Calculated properties

Crystal & Symmetry & Case & Theory & Remark & Gallium-69 contact hyperfine constant [MHz] & Axial hyperfine coupling constant b of ⁶⁹Ga (with A∥ = a + 2b) [MHz] \\
\hline
wurtzite gallium nitride & No. 186 & complex of Li incorporated on the Ga sublattice and Fe incorporated on the Ga sublattice, charge -1, spin 3, about Cs symmetry, nucleus: Ga with 4 N at 1.90 to 1.98 Å, 3.15 Å from the atom with the most spin, mean of 2 alike & r²SCAN on HSE06 geometries & a state with opposed spins is lower; not HSE06's ground state; the isotropic part lacks core polarization; in a test radical the isotropic part was over 25% off the all-electron value & 13.3 & 1.32 \\